r2SCAN+rVV10 predicts that an unsupported (-111) nanosheet comprising 6 cationic layers of m-ZrO2 (P21/c) (2×1 cell, bare, doped with 2 Y for Zr and 1 O vacancy per 89 Å² cell, dopants in the outermost cation layer) (remark: not checked against measurements) has a doping reaction energy (reactant: bixbyite Y2O3, by-product: monoclinic ZrO2) of -0.375 eV per Y and a doping-induced change in the vacuum level difference (dopant-side surface minus opposite surface) of -0.49 eV.
B2GP-PLYP-D3(BJ)//ωB97X-D3(BJ) predicts that the gas-phase dissociative ionization e⁻ + W(CO)4(thf) → W(CO)3(thf)⁺ + CO + 2 e⁻ (thf: tetrahydrofuran) (remark: not checked against measurements) has a minimum energy thermochemically required for the reaction at 0 K of 8.93 eV.
r²SCAN gives an In atom (bonded to 6 O at 2.08 to 2.48 Å) in amorphous In-Ga oxide (In:Ga = 1:2) (defect-free, quenched sample 4) (remark: such values missed their lab check, which had only other elements; a learned potential made the glass) a ¹¹⁵In quadrupole coupling C_Q (eQV_zz/h) of 204 MHz and a quadrupolar asymmetry of 0.89.
LC-ωPBE-D3(BJ)/SMD//B3LYP-D4 gives Si-C bond oxidation of Si(OH)2F-CH2SiH3 (cluster model for SiC or SiCO) by aqueous HO2⁻ (3 further explicit waters, etchant at 1 mol/L, multistep oxidation) (remark: this method missed its lab check) a Gibbs free energy barrier at 25 °C (largest rise from the reactants or any preceding minimum) of 159.4 kJ/mol and a log10(k_Eyring/s⁻¹) per bond at 25 °C with 1 mol/L etchant of -15.1.
r²SCAN predicts that a Ga atom (bonded to 4 O; 3.94 Å from the defect) at an O vacancy holding one H (charge +1; as H on metal; the missing O was bonded to 1 In and 2 Ga; nearest metals Ga at 1.8 Å, Ga at 2.0 Å, In at 2.6 Å, In at 3.3 Å and In at 3.3 Å) in amorphous In-Ga oxide (In:Ga = 2:1) (remark: such values missed their lab check; a learned potential made the glass) has a C_Q(⁷¹Ga) of 28.8 MHz and a quadrupolar asymmetry of 0.59.
rev-vdW-DF2 predicts that the reaction SiOC(CF3)(CHC(CF3)(O))* → hfac* + Si* on Ir(100) (hfac: hexafluoroacetylacetonate) (remark: this method missed its lab check) has an activation barrier relative to the adsorbed reactant of 0.43 eV.
rev-vdW-DF2 predicts that Ru_n (n = 5) on bare rutile-phase TiO2(110) (lowest form found, unreacted with the surface) (remark: the same calculation in r2SCAN+rVV10 missed its lab check; the intact adatom is only metastable; depends on the slab's thickness) has an energy per atom to break the cluster up completely into isolated adatoms on the surface of 1.67 eV and a single-atom removal energy, referenced to an isolated adatom on the surface of 2.55 eV.
HSE06 + transition-state theory with a kT/h prefactor gives a Ga dangling bond (back-bonds to two As and one O) near Al2O3 on In0.5Ga0.5As(001) with a cation-terminated surface (0.5 Å into the In0.5Ga0.5As from interface 2, the lower cation-terminated (001) face of In0.5Ga0.5As against Al2O3, total charge 0, reaction: Ga-H → bare Ga + H on a nearby anion) (remark: one path at one site in one model; not checked against measurements) a log10(kf/s⁻¹) with zero-point energy correction at 125 °C of -1.4 and a log10(kf/s⁻¹) with zero-point energy correction at 400 °C of 4.7.
RPBE//rev-vdW-DF2 gives the reaction 2 Ni(CH2CHCH2)Cp(g) + 2 SiHCl3(g) → Ni2Si(s) + 2 CpH(g) + SiCl2(g) + 3 C2H2(g) + 4 HCl(g) (remark: this method missed its lab check, putting depositions too far uphill) a reaction energy (electronic) of 7.99 eV, a ΔrG at 200 °C, pi = 1 bar for every gas of 3.14 eV, a ΔrG at 300 °C, pi = 1 bar for every gas of 2.24 eV and a ΔrG at 400 °C, pi = 1 bar for every gas of 1.34 eV.
HSE06 on r2SCAN geometries gives a Ga atom (bonded to 5 O; 2.51 Å from the defect) at interstitial H (charge -1; as a hydroxyl; nearest metals Zn at 2.4 Å, Zn at 2.5 Å, Ga at 2.5 Å, In at 2.8 Å and Ga at 3.0 Å) in amorphous In-Ga-Zn oxide (In:Ga:Zn = 2:1:3) (remark: such values missed their lab check; a learned potential made the glass; metals trap two of the electrons, and in HSE06 such forms are almost never as stable as charge +1; includes a lasting rearrangement of the glass) a C_Q(⁷¹Ga) of 13.7 MHz.
r2SCAN-D4/SMD//B3LYP-D4 gives the aqueous cleavage of the Mo-O bond of MoO2(OH)-OMoO2OH (a cluster model of MoO3) by F⁻ (6 further explicit waters, etchant at 1 mol/L, a path on which the metal first binds the new group) (remark: this method missed its lab check; includes the metal's uptake of water; the metal may hold too few waters; forms with a further bridge, which can be much lower, were left out) a G_rel of the reactant complex (RC) at 25 °C, with the infinitely separated reactants set to zero of -51.4 kJ/mol, a free energy of TS1 (Mo–F formation with H transfer) relative to the isolated reactants at 25 °C of -39.5 kJ/mol, a G(intermediate) − G(separated reactants) at 25 °C (bond intact, new non-aqua ligand on the metal) of -74.8 kJ/mol and a free energy of the product complex with respect to the isolated reactants at 25 °C of -49.1 kJ/mol.
r2SCAN molecular dynamics predicts that the recoil ejection of Hf(OH) from the surface of a-HfO2 (6.7 OH/nm²) (kick along the outward normal to the group Hf(OH) as a whole, which has 6 Hf-O bonds to the surface and whose Hf lies 2.22 Å below the highest atom, 1.19 nm² cell at 0 K) (remark: not checked against measurements; it probably comes clear as an ion, and the cost of making it neutral is counted; may be off, as the trajectory didn't conserve energy well; a learned potential made the glass) has an estimated final outward KE of escaped Hf(OH)5 following a recoil of 14.71 eV of 0.05 eV.
r2SCAN+rVV10 on r2SCAN geometries predicts that one impact of a neutral 25 eV He atom on initially clean buckled-dimer Si(100)-p(2×2) with 13.5 F atoms added per nm² (incident along the normal, on a line that passes 0.72 Å from F 1.0 Å above the top and 1.81 Å from Si 0.2 Å below the top, slab at 0 K, at the moment of the greatest force on the projectile) (remark: not checked against measurements; one trajectory, not a mean) has a potential energy change ΔE_pot from the resting slab and far-off projectile of 15.24 eV.
r²SCAN predicts that wurtzite ZnO with Ga on 12.5% of the cation sites and compensating vacancies on 6.25% of the cation sites (stress-free, one quasi-random Zn39Ga6O48 cell, lowest unconstrained path found for polarization reversal in 48 formula units) (remark: not checked against measurements) has an energy barrier for polarization reversal of 48.5 meV per formula unit.
r2SCAN with half a core hole predicts that an O atom (neighbours Ga at 1.80 Å (which has 4 O), Ga at 1.85 Å (4 O), Ga at 1.93 Å (5 O)) in amorphous In-Ga-Zn oxide (In:Ga:Zn = 1:4:1) (defect-free, quenched sample 7, 1 eV broadening, energy scale calibrated to ZnO's measured peak) (remark: such values missed their lab check; a learned potential made the glass) has a rising-edge energy at 0.25 Mb in the O K-edge absorption spectrum of 533.54 eV, a centre of gravity of the oxygen K-edge X-ray absorption spectrum over 528–548 eV of 539.42 eV, a X-ray absorption peak energy Ep (O K edge, 1st of 3 peaks) of 536.9 eV, an O K-edge XAS peak position (peak 2 of 3) of 540.5 eV and an O K-edge absorption peak energy (3rd of 3 peaks) of 543.6 eV.
harmonic transition-state theory on optB88-vdW//rev-vdW-DF2 predicts that SiH2Cl2* → SiH2Cl* + Cl* on Si-terminated C54-TiSi2(111) with preadsorbed C6H6 at 1.7 nm⁻² (1.82 nm² cell) (remark: the same calculation in rev-vdW-DF2 missed its lab check on clean surfaces' barriers; the saddle has no imaginary mode on a rigid slab) has a log10 of the reverse rate constant in s⁻¹ at 300 °C, per site at unit coverages of 7.9 and a log10 γ (reaction probability per gas-phase collision with the surface, no blocking by the layer, 300 °C) of 0.0.